{"compound": "Ni4Rh", "space_group": "I4/m, tetragonal", "method": "DFT-PBEsol", "E_f [eV per atom]": 0.02}
{"compound": "SrY2S3", "space_group": "P-3m1, trigonal", "system": "initial symmetry P-3m1, configuration 2", "method": "r²SCAN-L", "E_f [eV per atom]": -2.24}
{"compound": "ordered Mg0.5Cd0.5Hg2P2", "space_group": "C2/m, monoclinic", "method": "MACE-MPA-0 (machine-learned potential)", "E_f [eV per atom]": 0.13}
{"compound": "RbAlS2", "space_group": "P4_2/m, tetragonal", "method": "PET-OMat-S+D3(BJ) (machine-learned potential)", "E_f [eV per atom]": -1.33}
{"compound": "CrB3", "space_group": "R-3m, rhombohedral", "method": "DFT-PBEsol", "E_f [eV per atom]": -0.34}
{"compound": "Sc3IrRhPb", "space_group": "I4/mmm, tetragonal", "system": "100% unlike-species pairs, I4/mmm ordering", "method": "DFT (LDA)", "remark": "doubtful: it includes the strain energy of another functional's geometry", "E_f [eV per atom]": -0.81}
{"compound": "KLuTe2", "space_group": "P6_3/mmc, hexagonal", "method": "DFT-PBEsol", "E_f [eV per atom]": -1.31}
{"compound": "GeTe2", "space_group": "P63mc", "method": "DFT-HSE06", "remark": "doubtful: it includes the strain energy of another functional's geometry", "E_f [eV per atom]": 0.11}
{"compound": "Zr2BAs", "space_group": "Cmcm, orthorhombic", "method": "r²SCAN+SOC", "E_f [eV per atom]": -0.89}
{"compound": "CoInAlSe4", "space_group": "I-4, tetragonal", "method": "DFT-PBEsol", "E_f [eV per atom]": -0.44}
{"compound": "ordered VMn2Ge0.5Si0.5", "space_group": "I4mm, tetragonal", "method": "DFT-r2SCAN", "remark": "doubtful", "E_f [eV per atom]": -0.18}
{"compound": "CePd2Zn3", "space_group": "P6/mmm, hexagonal", "method": "DFT-r2SCAN", "remark": "doubtful", "E_f [eV per atom]": -0.60}
{"compound": "Ba2Sr2Sb2O", "space_group": "I4/mmm, tetragonal", "method": "DFT-r2SCAN", "E_f [eV per atom]": -1.87}
{"compound": "Ni5BiIn9", "space_group": "P31m, trigonal", "method": "BEEF-vdW", "remark": "doubtful: it includes the strain energy of another functional's geometry", "E_f [eV per atom]": 0.06}
{"compound": "UPd2Al3", "space_group": "P6/mmm", "method": "PBEsol+D3(BJ)", "remark": "not the ground state; doubtful: it includes the strain energy of another functional's geometry", "E_f [eV per atom]": -0.45}
{"compound": "V5Se2", "space_group": "I4/mmm, tetragonal", "method": "HSE06+D3(BJ)", "E_f [eV per atom]": -0.47}